DFT results

PBEsol run on NaLiS2 (I-4m2) (remark: doubtful) finished: hole mass (harmonic mean over directions) = 0.908 m_e
r2SCAN run on rhombohedral GaSbS₂ (No. 166) finished: lattice constant a = 3.970 Å, lattice constant c = 19.52 Å, density = 4.780 g/cm³, mean distance to the nearest neighbour = 2.800 Å, mean distance from Sb to its 6 nearest neighbours = 2.789 Å
HSE06 run on monoclinic SrAgVO₄ (No. 11), Ti substituting for vanadium (Ti_V), 1 in 4 finished: calculated widest gap near the Fermi level = 2.501 eV, calculated gap between filled and empty levels = 1.408 eV, net spin moment of the cell = 1 μB, largest spin moment on one atom = 0.397 μB
HSE06 run on Mg5LaY2 (I4/mmm), (100) surface, 10.6 Å film finished: calculated band gap = 0.00 eV
PET-MAD-S 1.6 (machine-learned potential) run on orthorhombic CsNa₂H₂F(010) (No. 71), 9.2 Å film finished: surface energy = 0.29 J/m²
HSE06 run on L12 AuCu3 (Pm-3m), Nb substituting for Cu, 1 in 24 finished: substitution energy = 1.39 eV
HSE06 run on double perovskite MgLa₂GeO₆, Ta substituting for Mg (TaMg), 1 in 4 finished: calculated widest gap near the Fermi level = 3.710 eV, calculated gap between filled and empty levels = 1.779 eV, net spin moment of the cell = 3 μB, largest spin moment on one atom = 1.226 μB
HSE06 run on tetragonal Co₂Pt₂NiAl(110) (No. 99), 7.6 Å film finished: work function = 4.73 eV
r²SCAN+D3(BJ) run on Sn4GeS5Se5 (Cm), sheet, 2 layers (remark: doubtful) finished: electron affinity = 5.82 eV
r2SCAN run on tetragonal Mg₂ZrRh (No. 139) finished: volume = 19.5 Å³ per atom
r²SCAN+SOC run on VW5Mo6 (Immm), (001) surface, 13.3 Å film finished: density of states within about 0.2 eV of the Fermi level = 0.606 states/eV per atom
PBEsol run on cubic IrRhZnAl(110) (No. 216), 10.5 Å film finished: calculated band gap = 0.00 eV
AM05 run on orthorhombic YGa₂AlN₄ (No. 25) (remark: doubtful: it includes the strain energy of another functional's geometry) finished: formation energy = -0.84 eV per atom
r²SCAN+D3(BJ) run on β-Al2TiO5 (Cmcm), Ru substituting for Ti, 1 in 6 finished: calculated widest gap near the Fermi level = 0.692 eV, calculated gap between filled and empty levels = 0.692 eV
r²SCAN+rVV10 run on orthorhombic In₂AlBSb₄ (No. 38) finished: density of states within about 0.4 eV of the Fermi level = 0.077 states/eV per atom
HSE06 run on tetragonal IrCoNi₂Al₄(100) (No. 107), 8.0 Å film finished: calculated band gap = 0.00 eV